First-principles data

Compound, Case, Functional, Remark, Result
5-atom nickel cluster supported on hydroxylated α-Al2O3(0001) bearing 15.3 bridging OH per square nanometre, lowest flat-lying form, r2SCAN+rVV10, may include a change of the surface itself; the flat form isn't level, "minimum Ni–Ni distance within the cluster 2.22 Å; shortest bond length to surface O 2.12 Å; cluster net charge from Bader analysis 0.07 e; ms of the cluster (Hirshfeld, net) 5.7 μ_B; adhesion energy of the cluster to the support, without cluster relaxation energy (positive = attractive) 1.63 eV"
Ni6 cluster adsorbed on the bare TiN(111) surface with Ti termination, lowest heaped or upright form, PBEsol, the slab's magnetism may be an artefact, "minimum Ni–Ni distance within the cluster 2.24 Å; shortest bond length to surface Ti 2.33 Å; cluster net charge from Bader analysis -3.32 e; ms of the cluster (Hirshfeld, net) 0.0 μ_B; adhesion energy of the cluster to the support, without cluster relaxation energy (positive = attractive) 15.98 eV"
supported Ni_6 cluster on bare NiAl(110), lowest flat-lying form, r2SCAN+rVV10, -, "minimum Ni–Ni distance within the cluster 2.35 Å; shortest bond length to surface Al 2.29 Å; cluster net charge from Bader analysis -2.35 e; ms of the cluster (Hirshfeld, net) 4.0 μ_B; adhesion energy of the cluster to the support, without cluster relaxation energy (positive = attractive) 12.30 eV"
a 6-atom Ni cluster on W(110), lowest flat-lying form, r2SCAN+rVV10, -, "minimum Ni–Ni distance within the cluster 2.51 Å; shortest bond length to surface W 2.34 Å; cluster net charge from Bader analysis -2.00 e; ms of the cluster (Hirshfeld, net) 0.0 μ_B; adhesion energy of the cluster to the support, without cluster relaxation energy (positive = attractive) 19.55 eV"
supported Ni_3 cluster on bare GaN(10-10), lowest flat-lying form, r2SCAN+rVV10, -, "minimum Ni–Ni distance within the cluster 2.24 Å; shortest bond length to surface N 1.89 Å; cluster net charge from Bader analysis 0.38 e; ms of the cluster (Hirshfeld, net) 2.2 μ_B; adhesion energy of the cluster to the support, without cluster relaxation energy (positive = attractive) 6.09 eV"
Ni_2 on θ-TaN(0001) terminated by 1 ML NH at the next N sites, lowest flat-lying form, PBEsol, an idealized termination, "minimum Ni–Ni distance within the cluster 2.24 Å; shortest bond length to surface N 1.88 Å; cluster net charge from Bader analysis 0.70 e; ms of the cluster (Hirshfeld, net) 1.4 μ_B; adhesion energy of the cluster to the support, without cluster relaxation energy (positive = attractive) 2.57 eV"
cluster of 5 Ni atoms on Ag(111), lowest heaped or upright form, r2SCAN+rVV10, -, "minimum Ni–Ni distance within the cluster 2.30 Å; shortest bond length to surface Ag 2.54 Å; cluster net charge from Bader analysis 0.27 e; ms of the cluster (Hirshfeld, net) 5.0 μ_B; adhesion energy of the cluster to the support, without cluster relaxation energy (positive = attractive) 6.33 eV"
4-atom nickel nucleus on the graphene surface, lowest heaped or upright form, r2SCAN+rVV10, -, "minimum Ni–Ni distance within the cluster 2.28 Å; shortest bond length to surface C 2.08 Å; cluster net charge from Bader analysis 0.76 e; ms of the cluster (Hirshfeld, net) 2.7 μ_B; adhesion energy of the cluster to the support, without cluster relaxation energy (positive = attractive) 2.39 eV"
Ni_5 cluster on 1L-MoSe2, lowest heaped or upright form, r2SCAN+rVV10, -, "minimum Ni–Ni distance within the cluster 2.30 Å; shortest bond length to surface Se 2.21 Å; cluster net charge from Bader analysis 0.64 e; ms of the cluster (Hirshfeld, net) 2.0 μ_B; adhesion energy of the cluster to the support, without cluster relaxation energy (positive = attractive) 5.40 eV"
cluster of 5 Ni atoms on Ru(0001), lowest heaped or upright form, r2SCAN+rVV10, the program warned about an electronic state, "minimum Ni–Ni distance within the cluster 2.31 Å; shortest bond length to surface Ru 2.39 Å; cluster net charge from Bader analysis 0.24 e; ms of the cluster (Hirshfeld, net) 4.6 μ_B; adhesion energy of the cluster to the support, without cluster relaxation energy (positive = attractive) 10.31 eV"
a 4-atom Ni cluster on monolayer MoS2, lowest flat-lying form, r2SCAN+rVV10, -, "minimum Ni–Ni distance within the cluster 2.99 Å; shortest bond length to surface S 2.05 Å; cluster net charge from Bader analysis 1.39 e; ms of the cluster (Hirshfeld, net) 0.0 μ_B; adhesion energy of the cluster to the support, without cluster relaxation energy (positive = attractive) 9.66 eV"
a 5-atom Ni cluster on Rh(111), lowest flat-lying form, PBEsol, -, "minimum Ni–Ni distance within the cluster 2.40 Å; shortest bond length to surface Rh 2.39 Å; cluster net charge from Bader analysis 0.45 e; ms of the cluster (Hirshfeld, net) 2.9 μ_B; adhesion energy of the cluster to the support, without cluster relaxation energy (positive = attractive) 12.19 eV"
Ni4 cluster adsorbed on the bare WC(0001) surface with W termination, lowest heaped or upright form, r2SCAN+rVV10, -, "minimum Ni–Ni distance within the cluster 2.34 Å; shortest bond length to surface W 2.44 Å; cluster net charge from Bader analysis -1.04 e; ms of the cluster (Hirshfeld, net) 2.0 μ_B; adhesion energy of the cluster to the support, without cluster relaxation energy (positive = attractive) 10.53 eV"
a 4-atom Ni cluster on bare ZrN(100), lowest flat-lying form, r2SCAN+rVV10, the flat form isn't level, "minimum Ni–Ni distance within the cluster 2.26 Å; shortest bond length to surface N 1.85 Å; cluster net charge from Bader analysis -1.09 e; ms of the cluster (Hirshfeld, net) 1.7 μ_B; adhesion energy of the cluster to the support, without cluster relaxation energy (positive = attractive) 8.58 eV"
a 3-atom Ni cluster on bare monoclinic HfO2(-111), lowest flat-lying form, r2SCAN+rVV10, -, "minimum Ni–Ni distance within the cluster 2.35 Å; shortest bond length to surface O 1.95 Å; cluster net charge from Bader analysis 0.30 e; ms of the cluster (Hirshfeld, net) 2.1 μ_B; adhesion energy of the cluster to the support, without cluster relaxation energy (positive = attractive) 5.13 eV"
cluster of 6 Ni atoms on Mo(110), lowest flat-lying form, r2SCAN+rVV10, -, "minimum Ni–Ni distance within the cluster 2.49 Å; shortest bond length to surface Mo 2.33 Å; cluster net charge from Bader analysis -2.00 e; ms of the cluster (Hirshfeld, net) 0.0 μ_B; adhesion energy of the cluster to the support, without cluster relaxation energy (positive = attractive) 18.03 eV"